Computed values

With LDA on r²SCAN+rVV10 geometries, we obtain for a shorted metal-ferroelectric-metal structure of Pca2_1 Hf$_{0.5}$Zr$_{0.5}$O$_2$(001) with Ti-terminated TiN(111) as top and bottom electrodes (8 cation planes thick, ordered alloy, rock-salt TiN strained to fit the film, abrupt single-domain model, polarization counted from cubic fluorite, with 1/6 O removed for each outermost cation at its top interface, polarized toward the top interface) (remark: the same calculation in HSE06 missed its lab check; a band edge is near the Fermi level in r2SCAN+rVV10, so carriers may spill into the film) a φ$_{Bn}$ at the interface where P points from the electrode into the film of 0.67 eV, an electron SBH at the interface on the head side of the polarization vector of 0.26 eV, a depth of the valence-band maximum below the electrode Fermi level (P away from the interface) of 3.29 eV and a hole Schottky barrier height with polarization pointing toward the interface of 3.70 eV. With DFT-HSE06, we obtain for Mo$_\text{i}$ in o-HfO$_2$ in Pca2$_1$ (most stable configuration on the diffusion path) (remark: a rival form or path lies close; not checked against measurements) a lowest principal value of the elastic dipole tensor for q = +2, E$_F$ = E$_{VBM}$ (positive = expansive) of 14.1 eV, a middle eigenvalue of the elastic dipole tensor, charge state +2, E$_F$ at the valence band maximum (positive for lattice expansion) of 22.0 eV and a P$_{max}$(q = +2, E$_F$ = E$_{VBM}$), largest eigenvalue of the elastic dipole tensor (positive = expansion) of 26.4 eV. With LAK with a full core hole on r²SCAN geometries, we obtain for an O atom (of a hydroxyl; neighbours Zn at 1.96 Å (which has 4 O), Zn at 2.10 Å (5 O), Zn at 2.13 Å (4 O); H at 0.981 Å; 0.98 Å from the defect) at interstitial H (charge +1; as a hydroxyl; nearest metals Zn at 2.5 Å, Zn at 2.5 Å, Zn at 2.6 Å, Zn at 2.6 Å and Zn at 2.6 Å) in amorphous indium zinc oxide with an atomic In:Zn ratio of 1:3 (remark: such values missed their lab check; a learned potential made the glass; includes a lasting rearrangement of the glass) a ΔE$_{onset}$ (O K-edge XAS, relative to the same atom without the defect) of 2.08 eV and a shift in the center of gravity of the O K-edge absorption relative to the same atom without the defect of 0.98 eV. With r²SCAN+rVV10, we obtain for a slab model of the tetragonal ZrO$_2$ (100) surface (P42/nmc, free-standing, 8 cation layers) (Miller indices referred to a 3.6 × 3.6 × 5.2 Å cell, 3 HF adsorbed per 37 Å² surface cell on each side) (remark: not checked against measurements; it may have no barrier to the lower form; sensitive to the arrangement of H; only metastable) a cation interlayer relaxation Δd_7,8 vs. bulk (counted from the higher-E$_{vac}$ surface) of -5.6 %. Calculations on the band of the torsion of OH bonded to Si (mixed with the motion of the slab's own bonds; one mode per cell) at the reacting site after the step O-H* + SiMe3Cl → O-SiMe3* + HCl on amorphous SiO$_2$ with 4.1 OH/nm² (slab model with a cell area of 1.5 nm²) with rev-vdW-DF2 (remark: such values missed their lab check in r2SCAN+rVV10; one small patch, and a learned potential made the glass; the product may have lower forms; less sure, as it couples to atoms that were held) yield a harmonic normal-mode frequency of 745 cm⁻¹. Calculations on the oxidation of Si(GeH$_3$)$_3$–GeH$_3$ (SiGe model cluster) at the Si–Ge bond by CH3COOOH(aq) (etchant conc. 1 M, single-step oxidation, 3 added explicit H₂O) with PBE0-D3(BJ)/SMD//B3LYP-D4 (remark: this method missed its lab check; the change with temperature is unreliable; ωB97M-V's barriers for Ge and SiGe are far above those from measured etch rates) yield a common logarithm of the transition-state theory (TST) rate per bond per second in 1 molar etchant at 80 °C of -6.2. Calculations on the gas-phase reaction Si(CH3)2(N(CH3)2)2 + Si(OCH3)(OSiH3)3 → Si(CH3)2(N(CH3)2)(OSi(OSiH3)3) + N(CH3)3 (second reactant: a molecular model of a methoxy group; surface modeled: silica) with transition-state theory with Eckart tunneling on ωB97M-V//ωB97X-D3(BJ) (remark: not checked against measurements) yield a log10 of the high-pressure-limit rate constant (cm³ molecule⁻¹ s⁻¹) at 100 °C of -55.3, a log10 of the high-pressure-limit rate constant (cm³ molecule⁻¹ s⁻¹) at 200 °C of -47.4, a log10 of the high-pressure-limit rate constant (cm³ molecule⁻¹ s⁻¹) at 300 °C of -42.3 and a log10 of the high-pressure-limit rate constant (cm³ molecule⁻¹ s⁻¹) at 400 °C of -38.6. With DFT-r2SCAN, we obtain for an O atom (bonded to 3 In and 1 Zn; 2.56 Å from the defect) at an O vacancy holding one H (charge -1; as H on metal; the missing O was bonded to 3 In and 1 Ga; nearest metals In at 1.6 Å, In at 1.7 Å, In at 2.5 Å, In at 3.3 Å and In at 3.4 Å) in amorphous phase of In-Ga-Zn-O with 4:1:1 cation stoichiometry (remark: not checked against measurements; a learned potential made the glass; it may ionize in a larger cell; metals trap two of the electrons, and in HSE06 such forms are almost never as stable as charge +1; without the cell's charged background, about 0.2 eV higher per unit of positive charge; with the core hole its sign may differ) an initial-state ΔBE(O 1s) vs. the O mean in the defect-free film of -0.69 eV and an initial-state contribution to the O 1s binding energy shift, referenced to the same atom with no defect present of -0.59 eV.